Compound; Symmetry; Functional; Result
Zn₃Ga₈; Pm3̄m, no. 221; r²SCAN; "unscreened free-carrier plasma energy ħω_p 7.45 eV; lowest plasmon energy ħω_pl 13.47 eV; quasi-static Q_LSPR (−ε_1/ε_2) at 633 nm 1.4; solar absorptance of an opaque sample 17 %; daylight transmittance of a 10 nm film 12 %; avg. Im ε_inter for λ from 800 to 2500 nm 86"
Y₂TiIr₂; C2/c, no. 15; r²SCAN; "unscreened free-carrier plasma energy ħω_p 2.39 eV; smallest eigenvalue of the unscreened plasma frequency tensor 2.13 eV; lowest plasmon energy ħω_pl 13.40 eV; solar absorptance of an opaque sample 45 %; daylight transmittance of a 10 nm film 27 %; energy width ΔE of the hyperbolic window 0.00 eV"
Ca2IrSn8; P4/mmm; r²SCAN; "unscreened free-carrier plasma energy ħω_p 3.52 eV; smallest eigenvalue of the unscreened plasma frequency tensor 2.81 eV; lowest plasmon energy ħω_pl 13.61 eV; quasi-static Q_LSPR (−ε_1/ε_2) at 633 nm 0.60; solar absorptance of an opaque sample 28 %; daylight transmittance of a 10 nm film 17 %"
ordered CaGa₁.₅Al₂.₅; Ibam, no. 72; r²SCAN; "unscreened free-carrier plasma energy ħω_p 3.92 eV; smallest eigenvalue of the unscreened plasma frequency tensor 2.62 eV; lowest plasmon energy ħω_pl 13.56 eV; solar absorptance of an opaque sample 40 %; daylight transmittance of a 10 nm film 13 %; energy width ΔE of the hyperbolic window 0.00 eV"
YPd₂Cu₃; P6/mmm, no. 191; r²SCAN; "unscreened free-carrier plasma energy ħω_p 4.60 eV; smallest eigenvalue of the unscreened plasma frequency tensor 4.26 eV; quasi-static Q_LSPR (−ε_1/ε_2) at 633 nm 0.47; solar absorptance of an opaque sample 34 %; daylight transmittance of a 10 nm film 33 %; energy width ΔE of the hyperbolic window 0.00 eV"
La₇Ir₅; C2/m, no. 12; r²SCAN; "unscreened free-carrier plasma energy ħω_p 2.83 eV; smallest eigenvalue of the unscreened plasma frequency tensor 2.66 eV; lowest plasmon energy ħω_pl 11.37 eV; solar absorptance of an opaque sample 48 %; daylight transmittance of a 10 nm film 23 %; energy width ΔE of the hyperbolic window 0.00 eV"
BaMg₂Tl₂; I4/mmm, no. 139; r²SCAN; "unscreened free-carrier plasma energy ħω_p 4.41 eV; smallest eigenvalue of the unscreened plasma frequency tensor 4.27 eV; lowest plasmon energy ħω_pl 9.87 eV; quasi-static Q_LSPR (−ε_1/ε_2) at 633 nm 0.49; solar absorptance of an opaque sample 42 %; daylight transmittance of a 10 nm film 31 %"
Ag7In2Sn2; C2/m; r²SCAN; "unscreened free-carrier plasma energy ħω_p 5.79 eV; smallest eigenvalue of the unscreened plasma frequency tensor 5.37 eV; lowest plasmon energy ħω_pl 10.09 eV; quasi-static Q_LSPR (−ε_1/ε_2) at 633 nm 0.95; solar absorptance of an opaque sample 23 %; daylight transmittance of a 10 nm film 21 %"
La₅PtAu₂; Pbam, no. 55; r²SCAN; "unscreened free-carrier plasma energy ħω_p 2.20 eV; smallest eigenvalue of the unscreened plasma frequency tensor 1.81 eV; lowest plasmon energy ħω_pl 11.75 eV; quasi-static Q_LSPR (−ε_1/ε_2) at 633 nm 0.73; solar absorptance of an opaque sample 34 %; daylight transmittance of a 10 nm film 33 %"
Sr₂CuIn₃; Fmmm, no. 69; r²SCAN; "unscreened free-carrier plasma energy ħω_p 3.92 eV; smallest eigenvalue of the unscreened plasma frequency tensor 3.50 eV; lowest plasmon energy ħω_pl 10.82 eV; quasi-static Q_LSPR (−ε_1/ε_2) at 633 nm 0.48; solar absorptance of an opaque sample 39 %; daylight transmittance of a 10 nm film 41 %"
TaMnFe4; F-43m; r²SCAN; "unscreened free-carrier plasma energy ħω_p 3.32 eV; lowest plasmon energy ħω_pl 9.51 eV; solar absorptance of an opaque sample 40 %; daylight transmittance of a 10 nm film 17 %; avg. Im ε_inter for λ from 800 to 2500 nm 45"
ZrCuZn; P6₃/mmc, no. 194; r²SCAN; "unscreened free-carrier plasma energy ħω_p 4.86 eV; smallest eigenvalue of the unscreened plasma frequency tensor 3.11 eV; lowest plasmon energy ħω_pl 14.71 eV; quasi-static Q_LSPR (−ε_1/ε_2) at 633 nm 0.25; solar absorptance of an opaque sample 38 %; daylight transmittance of a 10 nm film 19 %"
LaCuAl; C2/m; r²SCAN; "unscreened free-carrier plasma energy ħω_p 3.66 eV; smallest eigenvalue of the unscreened plasma frequency tensor 3.38 eV; lowest plasmon energy ħω_pl 12.39 eV; quasi-static Q_LSPR (−ε_1/ε_2) at 633 nm 0.17; solar absorptance of an opaque sample 41 %; daylight transmittance of a 10 nm film 26 %"
Sc6SnBi2Te3; C2/m; r²SCAN+rVV10; "unscreened free-carrier plasma energy ħω_p 3.54 eV; lowest plasmon energy ħω_pl 15.87 eV; solar absorptance of an opaque sample 58 %; daylight transmittance of a 10 nm film 35 %; energy width ΔE of the hyperbolic window 0.00 eV; avg. Im ε_inter for λ from 800 to 2500 nm 8.7"
Y₃In; Immm, no. 71; r²SCAN; "unscreened free-carrier plasma energy ħω_p 3.10 eV; smallest eigenvalue of the unscreened plasma frequency tensor 2.92 eV; lowest plasmon energy ħω_pl 12.26 eV; solar absorptance of an opaque sample 45 %; daylight transmittance of a 10 nm film 25 %; energy width ΔE of the hyperbolic window 0.00 eV"
Y₆C₂OSe₃; C2/m, no. 12; r²SCAN; "unscreened free-carrier plasma energy ħω_p 3.45 eV; smallest eigenvalue of the unscreened plasma frequency tensor 2.74 eV; lowest plasmon energy ħω_pl 16.57 eV; solar absorptance of an opaque sample 66 %; daylight transmittance of a 10 nm film 55 %; energy width ΔE of the hyperbolic window 0.12 eV"